{"formula": "delafossite AgCoO2", "sg": "R-3m, #166", "case": "temperature: 300, mass of: Ag, mass: 300.0", "xc": "Boltzmann equation in r2SCAN+U, with Ag's mass set to 300", "share of the lattice thermal conductivity that is tunnelling between modes at 300 K by the Boltzmann equation in r2SCAN+U, with one element's mass changed [%]": 0.12, "share of the heat-carrying phonons' scattering that is by four-phonon collisions at 300 K by the Boltzmann equation in r2SCAN+U, with one element's mass changed [%]": 9.6, "free path beyond which half of the heat is carried at 300 K by the Boltzmann equation in r2SCAN+U, with one element's mass changed [nm]": 92.9, "lattice thermal conductivity along a at 300 K by the Boltzmann equation in r2SCAN+U, with one element's mass changed [W/(m K)]": 99.34, "lattice thermal conductivity along b at 300 K by the Boltzmann equation in r2SCAN+U, with one element's mass changed [W/(m K)]": 99.34, "lattice thermal conductivity along c at 300 K by the Boltzmann equation in r2SCAN+U, with one element's mass changed [W/(m K)]": 37.42}